Simulation summary

We ran r2SCAN meta-GGA on ordered Ba₀.₅Ca₀.₅Al₂ (space group P-3m1, trigonal) and found that its ħω_p (intraband, unscreened) is 4.19 eV, its minimum Drude plasma frequency over polarization directions is 3.43 eV, its ħω of the lowest plasmon is 11.72 eV, its plasmonic FOM (−Re ε/Im ε) at 633 nm is 0.40, its solar absorptance αs (opaque) is 34 % and its daylight transmission at 10 nm thickness is 25 %.
When Sr₂Pd₅Zn₅ (space group Pmmm, orthorhombic) is calculated with r2SCAN meta-GGA, the ħω_p (intraband, unscreened) is 4.62 eV, the minimum Drude plasma frequency over polarization directions is 3.53 eV, the ħω of the lowest plasmon is 6.44 eV, the plasmonic FOM (−Re ε/Im ε) at 633 nm is 0.84, the solar absorptance αs (opaque) is 33 % and the daylight transmission at 10 nm thickness is 37 %.
We ran r2SCAN meta-GGA on ZrFe₄Al (space group F-43m, cubic) and found that its ħω_p (intraband, unscreened) is 3.24 eV, its solar absorptance αs (opaque) is 40 %, its daylight transmission at 10 nm thickness is 21 % and its mean imaginary dielectric constant ε₂ due to interband transitions at wavelengths of 800 to 2500 nm is 51.
We ran r2SCAN meta-GGA on CaYGa (space group Cmcm, orthorhombic) and found that its ħω_p (intraband, unscreened) is 2.74 eV, its minimum Drude plasma frequency over polarization directions is 2.05 eV, its ħω of the lowest plasmon is 12.01 eV, its plasmonic FOM (−Re ε/Im ε) at 633 nm is 0.02, its solar absorptance αs (opaque) is 47 % and its daylight transmission at 10 nm thickness is 37 %.
We ran r2SCAN meta-GGA on FeNiAu (space group Imm2, orthorhombic) and found that its ħω_p (intraband, unscreened) is 6.35 eV, its minimum Drude plasma frequency over polarization directions is 6.09 eV, its plasmonic FOM (−Re ε/Im ε) at 633 nm is 0.38, its solar absorptance αs (opaque) is 34 %, its daylight transmission at 10 nm thickness is 20 % and its width of the energy range where the principal components of Re ε differ in sign is 0.00 eV.
We ran r2SCAN meta-GGA on Hf₂Pt₂In (space group P4/mbm, tetragonal) and found that its ħω_p (intraband, unscreened) is 4.41 eV, its minimum Drude plasma frequency over polarization directions is 2.80 eV, its ħω of the lowest plasmon is 14.50 eV, its solar absorptance αs (opaque) is 41 %, its daylight transmission at 10 nm thickness is 26 % and its width of the energy range where the principal components of Re ε differ in sign is 0.00 eV.
We ran r2SCAN meta-GGA on V₅W₄Zn (space group P4/mmm, tetragonal) and found that its ħω_p (intraband, unscreened) is 4.47 eV, its minimum Drude plasma frequency over polarization directions is 2.37 eV, its ħω of the lowest plasmon is 23.00 eV, its plasmonic FOM (−Re ε/Im ε) at 633 nm is 0.12, its solar absorptance αs (opaque) is 37 % and its daylight transmission at 10 nm thickness is 20 %.
When CaMgAg2 (space group P4/mmm) is calculated with r2SCAN meta-GGA, the ħω_p (intraband, unscreened) is 6.57 eV, the ħω of the lowest plasmon is 9.57 eV, the plasmonic FOM (−Re ε/Im ε) at 633 nm is 1.4, the solar absorptance αs (opaque) is 21 %, the daylight transmission at 10 nm thickness is 34 % and the width of the energy range where the principal components of Re ε differ in sign is 0.00 eV.
When BiSb₂As (space group R3m, rhombohedral) is calculated with r2SCAN+rVV10, the ħω_p (intraband, unscreened) is 2.28 eV, the minimum Drude plasma frequency over polarization directions is 1.93 eV, the ħω of the lowest plasmon is 15.39 eV, the solar absorptance αs (opaque) is 44 %, the daylight transmission at 10 nm thickness is 11 % and the width of the energy range where the principal components of Re ε differ in sign is 0.00 eV.
When dicalcium ruthenate (space group I4/mmm, tetragonal) is calculated with r2SCAN meta-GGA, the ħω_p (intraband, unscreened) is 2.59 eV, the minimum Drude plasma frequency over polarization directions is 0.73 eV, the ħω of the lowest plasmon is 1.39 eV, the width Δ(ħω) of the transparency band above the plasmon is 0.91 eV, the solar absorptance αs (opaque) is 72 % and the daylight transmission at 10 nm thickness is 85 %.
We ran r2SCAN meta-GGA on VCrB4 (space group Immm) and found that its ħω_p (intraband, unscreened) is 3.82 eV, its minimum Drude plasma frequency over polarization directions is 3.39 eV, its ħω of the lowest plasmon is 11.25 eV, its solar absorptance αs (opaque) is 42 %, its daylight transmission at 10 nm thickness is 23 % and its width of the energy range where the principal components of Re ε differ in sign is 0.00 eV.
We ran r2SCAN meta-GGA on ScMg₂Pd₂ (space group C2/m, monoclinic) and found that its ħω_p (intraband, unscreened) is 4.65 eV, its minimum Drude plasma frequency over polarization directions is 3.70 eV, its ħω of the lowest plasmon is 11.91 eV, its plasmonic FOM (−Re ε/Im ε) at 633 nm is 0.59, its solar absorptance αs (opaque) is 38 % and its daylight transmission at 10 nm thickness is 33 %.
When LuPdGa (space group Pnma, orthorhombic) is calculated with r2SCAN meta-GGA, the ħω_p (intraband, unscreened) is 4.45 eV, the minimum Drude plasma frequency over polarization directions is 3.51 eV, the ħω of the lowest plasmon is 14.02 eV, the plasmonic FOM (−Re ε/Im ε) at 633 nm is 0.40, the solar absorptance αs (opaque) is 38 % and the daylight transmission at 10 nm thickness is 35 %.
When BaCu2In5 (space group Immm) is calculated with r2SCAN meta-GGA, the ħω_p (intraband, unscreened) is 4.75 eV, the minimum Drude plasma frequency over polarization directions is 4.14 eV, the ħω of the lowest plasmon is 11.03 eV, the plasmonic FOM (−Re ε/Im ε) at 633 nm is 0.53, the solar absorptance αs (opaque) is 31 % and the daylight transmission at 10 nm thickness is 17 %.
When Sr2NiIr3Sb4 (space group P-4m2) is calculated with r2SCAN meta-GGA, the ħω_p (intraband, unscreened) is 3.90 eV, the minimum Drude plasma frequency over polarization directions is 2.50 eV, the ħω of the lowest plasmon is 15.48 eV, the plasmonic FOM (−Re ε/Im ε) at 633 nm is 0.30, the solar absorptance αs (opaque) is 43 % and the daylight transmission at 10 nm thickness is 41 %.
When Y₄AuAl₃ (space group P4/mmm, tetragonal) is calculated with r2SCAN meta-GGA, the ħω_p (intraband, unscreened) is 3.38 eV, the minimum Drude plasma frequency over polarization directions is 2.58 eV, the ħω of the lowest plasmon is 13.10 eV, the plasmonic FOM (−Re ε/Im ε) at 633 nm is 0.12, the solar absorptance αs (opaque) is 42 % and the daylight transmission at 10 nm thickness is 21 %.